First-principles data

gaseous P(SiMe3)Cl2, name: dichloro(trimethylsilyl)phosphine
functional: ωB97M-V//ωB97X-D3(BJ)
P 3p AO contribution to the excess-electron MO (optimized anion): 66 %
Cl 3p AO contribution to the excess-electron MO (optimized anion): 26 %
rms radius of the added electron's orbital at the anion equilibrium geometry: 1.9 Å